Computed values

Compound & Symmetry & System & Theory & Result \\
\hline
HgZn$_{2}$Te$_{3}$ & Cm & bismuth replacing tellurium (BiTe) (site 1 of 6), 1-in-18 replacement & DFT-HSE06 & calculated maximum gap around the Fermi energy 0.787 eV; calculated HOMO-LUMO energy gap ΔE$_{HL}$ 0.000 eV \\
silver metaborate (AgBO$_{2}$) & C2/c & - & BLYP+D3(BJ) & heat of formation -1.61 eV/atom \\
CaAgAl$_{6}$ & P4/mmm & neutral silver-on-calcium antisite defect (AgCa), 32-atom supercell, referenced to the pure elements & DFT-r2SCAN & E$_{form}$ 2.90 eV \\
U$_{2}$RuC$_{2}$ & I4/mmm & nitrogen replacing carbon (NC), 1-in-10 replacement & DFT-PBEsol & D(E) averaged from about 0.4 eV below to about 0.4 eV above E$_{F}$ 1.555 states/eV per atom; spin polarization around the Fermi energy 19.81 %; total magnetic moment per cell 3.854 μB; maximum atom-resolved spin moment 0.361 μB \\
A15 Mo$_{3}$Pt & - & zinc replacing platinum (ZnPt), 1-in-8 replacement & DFT-HSE06 & D(E) averaged from about 0.4 eV below to about 0.4 eV above E$_{F}$ 0.740 states/eV per atom \\
ordered In$_{0.25}$Al$_{0.75}$N & Amm2 & neutral interstitial aluminum (Al$_\text{i}$), 32-atom supercell, referenced to the pure elements & PET-OMat-S+D3(BJ) (machine-learned potential) & E$_{form}$ 5.00 eV \\
HfZr$_{2}$Cr$_{2}$N$_{5}$ & C2/m & (001) facet, slab thickness = 9.8 Å & DFT-PBEsol & specific surface energy 1.79 J m-2 \\
La2PdGa10 & I4/mmm & - & PET-OMat-S (machine-learned potential) & heat of formation -0.52 eV/atom \\